At the HSE06 level, Ga2SbAs (space group P-6m2) (remark: doubtful: it includes the strain energy of another functional's geometry) shows a ΔEf of 0.02 eV/atom.
At the SCAN+rVV10 level, Ir21B6Sn2 (space group Fm-3m) (P = 20 GPa) shows a calculated band gap of 0.00 eV.
At the r²SCAN level, Fe6CoPt2Ni (space group P4mm) (at 5 GPa) shows an a-axis lattice constant of 2.744 Å, a c lattice constant of 16.21 Å, a ρ_calc of 11.47 g/cm3, an average distance from each atom to its closest neighbor of 2.504 Å, a minimum first-shell coordination distance d_min of Ni of 2.432 Å and a maximum first-shell Ni–neighbour separation r_max of 2.937 Å.
At the PBEsol level, V2PtNi3 (space group P4/mmm) (remark: without LO-TO splitting) shows a highest phonon wavenumber at q = 0 (without LO–TO splitting) of 288 cm^-1.
According to PBEsol, PdPb3 (space group Pmmn) has a N(E) within ~0.2 eV of EF of 0.439 states/eV per atom.
According to SevenNet-0+D3(BJ) (machine-learned potential), ZrTiNi2Si2 (space group R3m) has a ΔEf of -0.73 eV/atom.
At the AM05 level, SbTlF6 (space group R-3) (remark: without LO-TO splitting) shows a highest phonon wavenumber at q = 0 (without LO–TO splitting) of 581 cm^-1.
According to TASK, LaY3Ge2Mo2O16 (space group C2) (remark: doubtful) has a hole effective mass (harmonic mean over directions) of 4.511 m0.
At the LDA level, Co2AlIn (space group P-3m1) (remark: doubtful: it includes the strain energy of another functional's geometry) shows a ΔEf of -0.21 eV/atom.
According to r²SCAN, CrCo2PdN (space group P4/mmm) (ε_[001] = +2.4%, uniaxial) has an a-axis lattice constant of 3.771 Å, a ρ_calc of 8.412 g/cm3, an average distance from each atom to its closest neighbor of 2.068 Å and an average strain perpendicular to the loading direction of -0.623 %.
According to rev-vdW-DF2, VZrPtS6 (space group P3m1) has a volume per atom of 19.4 Å³ per atom.
According to r2SCAN+D3(BJ), TiMo3S6Te2 (space group P3m1) (biaxially strained by -1.6% in the (0001) plane) has an a-axis lattice constant of 3.244 Å, a c lattice constant of 25.36 Å, a ρ_calc of 5.628 g/cm3, an average distance from each atom to its closest neighbor of 2.454 Å, a minimum first-shell coordination distance d_min of Te of 2.697 Å and a maximum first-shell Te–neighbour separation r_max of 2.701 Å.
At the HSE06 level, SrYFe2O5 (space group P4/mmm) shows a N(E) within ~0.2 eV of EF of 0.021 states/eV per atom, a spin polarisation near the Fermi level of -100 % and a highest spin moment of any atom of 3.924 μB.
According to r²SCAN, VIr4Pd3 (space group I4/mmm) (in the unit cell of VIr4Ni3) has a N(E) within ~0.2 eV of EF of 0.740 states/eV per atom, a polycrystalline shear modulus in the Voigt-Reuss-Hill approximation of 204.7 GPa, a VRH Young's modulus of 538.6 GPa, a c11 of 686.8 GPa, a c12 of 332.0 GPa and a c13 of 419.6 GPa.
At the r²SCAN level, IrCoNi2Al4 (space group I4mm) shows an incompressibility of 196 GPa.
At the PBEsol level, Sc6Bi2P (space group P-62m) shows a reflectivity at 589 nm of 37.05 %, an index of refraction at 589 nm of 2.632, an extinction coefficient k at 589 nm of 1.880, an index of refraction at 193 nm of 1.119 and an extinction coefficient k at 193 nm of 2.184.
According to PBEsol, Fe2In3 (space group P-3m1) has a net spin moment of 0.86 Bohr magnetons per atom.
According to MACE-MPA-0 (machine-learned potential), Cd2TiO4 (space group P4322) has a polycrystalline shear modulus in the Voigt-Reuss-Hill approximation of 41.52 GPa, a VRH Young's modulus of 112.8 GPa, a c11 of 208.9 GPa, a c12 of 92.74 GPa, a c13 of 115.0 GPa and a c33 of 147.4 GPa.
According to PBEsol, Cs2LiInCl6 (space group Fm-3m) (in the unit cell of Cs2LiFeCl6) has a calculated band gap of 2.97 eV.
According to PBEsol, IrAsF6 (space group R-3) has a hole effective mass (harmonic mean over directions) of 2.820 m0, a polycrystalline shear modulus in the Voigt-Reuss-Hill approximation of 22.03 GPa, a VRH Young's modulus of 53.26 GPa, a c11 of 52.07 GPa and a c12 of 2.92 GPa.
According to HSE12s, AlB2 (space group P6/mmm) (+3% uniaxial strain along [11-20]) has a N(E) within ~0.2 eV of EF of 0.108 states/eV per atom, a strain energy of 13.33 meV per atom and an axial stress under uniaxial loading (tensile positive) of 16.70 GPa.
At the HSE03 level, Co2MnAl4 (space group I4mm) (remark: not the ground state; doubtful) shows a volume per atom of 12.7 Å³ per atom.
At the SCAN level, Mg3HfAu4 (space group P4/mmm) shows a volume per atom of 17.3 Å³ per atom.
According to r²SCAN, Ba2MnP2O8 (space group C2/m) (biaxially strained by +0.8% in the (001) plane) has a net spin moment of 0.38 Bohr magnetons per atom.